We ran PET-OMat-S (machine-learned potential) on rhombohedral Mg2LaPd9 (space group R-3m) and found that its elastic constant C44 is 16.67 GPa, its Poisson's ratio (Hill average) is 0.387, its longitudinal speed of sound in a polycrystal is 4.224 km/s, its transverse speed of sound in a polycrystal is 1.815 km/s and its elastic Debye temperature is 232.7 K.